First-principles data

Compound, Space group, Case, Functional, Remark, Result
gas-phase dissociative attachment (e + ZnCl(OSiH3) → SiH3O⁻ + ZnCl), -, -, CCSD(T)//ωB97X-D3(BJ), not checked against measurements, "Eth (thermochemical, 0 K) 1.35 eV"
ordered Hf0.5Zr0.5O2, Pc, "tungsten replacing hafnium, spin state with total moment 2 μB for defect charge -2 and 1 μB for defect charge -3", DD-r2SCAN, one charge is never the lowest (negative U); the host also self-traps holes; such values missed their lab check, vertical emission energy for radiative hole capture at charge state -3 4.17 eV
Ge–Si oxidation by HO2⁻(aq) in SiGe modeled as the GeH(SiH3)(OH)-SiH3 cluster, -, "extra explicit H2O: 3, etchant: 1 mol/L, reaction type: multistep oxidation", PBE0-D3(BJ)/SMD//B3LYP-D4, this method missed its lab check; the change with temperature is unreliable; ωB97M-V's barriers for Ge and SiGe are far above those from measured etch rates, "log10 k (Eyring, per bond, k in s⁻¹, 80 °C, 1 M etchant) 7.1"
β-Sn (411) twin boundary, -, -, r2SCAN meta-GGA, this method missed its lab check; r2SCAN puts another bulk phase lower; sensitive to the k-points, grain boundary energy 0.211 J/m²; grain boundary expansion (excess volume per unit area) 0.12 Å
amorphous indium gallium zinc oxide with an atomic ratio of In:Ga:Zn = 1:3:6, -, "O atom (bonded to 1 Ga and 2 Zn; to 1 Ga and 3 Zn without the defect; 2.89 Å from the defect) at interstitial H (charge -1; as a hydroxyl; nearest metals Zn at 2.3 Å, Zn at 2.4 Å, Ga at 2.4 Å, Zn at 2.7 Å and Zn at 2.9 Å)", r2SCAN meta-GGA, "such values missed their lab check; a learned potential made the glass; metals trap two of the electrons, and in HSE06 such forms are almost never as stable as charge +1; the sign means little, as η is near 1", C_Q(¹⁷O) -3.25 MHz; ηQ 0.98
4H-SiC, -, "interstitial hydrogen atom, most stable configuration of each charge state", HSE06 hybrid DFT, not checked against measurements, "charge-state transition level (+1/-1) referenced to the VBM 1.77 eV; pressure dependence of the (+1/-1) level above EV, d(ET − EV)/dP 2 meV/GPa; pressure coefficient of EC − ε(+1/-1) 0 meV/GPa"
"fully oxygen-covered TiN(111), with the O adatoms extending the N sublattice and a third of them carrying H", -, "surface O atom (bonded to 3 Ti, and to Hf of the adsorbate; 0.1 Å above the adsorbate-free surface's top heavy atom) beside intact adsorbed Hf(OMe)4, surface concentration Γ = 1.08 nm⁻²", r2SCAN ΔSCF on r2SCAN+rVV10 geometries, "its lab check passed, but had no case like this; an idealized termination", "O 1s BE (vs. EF, one-point calibration to experiment) 530.96 eV"
Cu on Ru's site in amorphous Ru72B28, -, mean over sites, r2SCAN meta-GGA, not checked against measurements; a learned potential made the glass, substitution energy relative to bulk Cu and bulk Ru 0.22 eV
InGaZnO4 in a low-density amorphous state at 5.24 g/cm³, -, "O atom (bonded to 1 In, 1 Ga and 2 Zn; 2.87 Å from the defect) at an O vacancy (charge +2; the missing O was bonded to 1 In, 1 Ga and 2 Zn; nearest metals In at 2.3 Å, Zn at 2.4 Å, Zn at 2.5 Å, Ga at 2.8 Å and Zn at 3.4 Å)", LAK on r2SCAN geometries, such values missed their lab check; a learned potential made the glass, C_Q(¹⁷O) 3.10 MHz
"H-covered Ge(110) surface, apart from the reacting sites", -, "reaction SiH3Cl(g) → SiH3* + Cl* (dissociative adsorption) at two bonded surface atoms (bare Ge and bare Ge), 1.36 nm² surface cell", r2SCAN+rVV10, -, "R(Si-Ge) in the transition-state geometry, new bond 2.80 Å; R(Cl-Ge) in the transition-state geometry, new bond 2.44 Å; d(Si–Cl) at the TS (bond cleaved) 2.33 Å; lower bound on ν‡ (imaginary mode, absolute value) 193 cm⁻¹"
beta-Si3N4, P63/m, "interstitial Au, charge 0, spin 1/2, about C3h symmetry, nucleus: N with 3 Si at 1.74 to 1.75 Å, 2.88 Å from the atom with the most spin, mean of 6 alike", HSE06 hybrid DFT, -, isotropic ¹⁴N hfcc 4.76 MHz; ¹⁴N dipolar HFCC A_dip (A∥ = A_iso + 2A_dip) 1.43 MHz; e²Qq/h (¹⁴N) -2.31 MHz; quadrupolar asymmetry parameter ηQ 0.03; site spin magnetisation (Voronoi-cell integration) 0.032 electrons; s contribution to the site's PAW-sphere spin magnetisation 0.002 electrons
substitutional Al on the Ni site at the 52.2° Σ75 (3 -4 0)/(2 -11 10) asymmetric grain boundary in CsCl-type NiAl, -, antisites at 1.63 at./nm² in the lowest-energy distribution found, RPBE, not checked against measurements; a lower structure may exist, mean segregation energy per antisite atom (segregated state minus substitutional state in bulk NiAl) -1.53 eV
[RuBr(H2O)5]²⁺(aq), -, "octahedral coordination, spin doublet", B3LYP-D4/C-PCM with 12 explicit outer waters, -, average bond distance r(Ru–Br) 2.495 Å; average Ru–OH₂ bond length 2.075 Å; H-bond count with outer waters (solute as donor) 10; count of accepted hydrogen bonds from outer-sphere water 1
a-In-Ga-Zn-O with an In:Ga:Zn atomic ratio of 1:1:4, -, -, DD-RSH-CAM (Thomas-Fermi range), "a learned potential made the glass; this method's gaps are too wide, to judge by measurements; larger cells give narrower gaps", "computed electronic band gap, tail states included 4.14 eV"
O-loss channel forming RuBr⁻ in DEA to gaseous RuOBr, -, -, PBE0-D3(BJ)//ωB97X-D3(BJ), not checked against measurements; a ground state's spin is unsure, "Eth (thermochemical, 0 K) 3.17 eV"
wurtzite-phase Al0.67Sc0.33N(0001) layer between two platinum (111) contacts held at the same potential, -, "8 cation planes thick, ordered alloy with zigzag chains of the rarer cation, fcc Pt strained to fit the film, abrupt single-domain model, with Si in place of all the outermost cations at its top interface, polarized away from the top interface, planes counted from the interface that the polarization points away from", r2SCAN+rVV10, not checked against measurements, out-of-plane component of the cation–anion relative polar displacement for cation layer 7 0.51 Å; out-of-plane component of the cation–anion relative polar displacement for cation layer 8 0.56 Å